First-principles data

With r²SCAN+U shifted to the HSE06 gap, we obtain for CsMnPuF6 (space group P312) a refractive index perpendicular to the c axis at 589 nm of 1.45 and a n (E ∥ c, λ = 589 nm) of 1.42.

With r²SCAN+rVV10 shifted to the HSE06 gap, we obtain for C8H7BF4O2Si (space group P-1) a n (λ = 589 nm, E at 24° to a) of 1.48, an index of refraction at 589 nm along a principal axis tilted 19° from b of 1.74 and a refractive index (589 nm, 17° from c) of 1.77.

Calculations on NbSbO5 (space group C2/c) with r²SCAN shifted to the HSE06 gap yield a n (E ∥ c, λ = 589 nm) of 2.05, a real part of the refractive index for E ∥ b at 589 nm of 2.11 and a n(589 nm) for E ⊥ bc of 2.34.

Calculations on Sr2ScHO3 (space group P4/nmm) with r²SCAN shifted to the HSE06 gap yield a refractive index perpendicular to the c axis at 589 nm of 1.92 and a n (E ∥ c, λ = 589 nm) of 1.93.